Computed values

## Al2SbAs [P-4m2], interstitial Ni, an ordered alloy
HSE06 results
dNN(Ni–As) at q = +1: 2.46 Å
dNN(Ni–Al) at q = 0: 2.41 Å